Computed values

PBE0-D3(BJ)//ωB97X-D3(BJ) run on gas-phase dissociative ionization e⁻ + Mo(NtBu)(NH2)2 → Mo(NH2)2⁺ + NtBu + 2 e⁻ (remark: not checked against measurements; a ground state's spin is unsure) finished: thermodynamic threshold energy at 0 K = 11.01 eV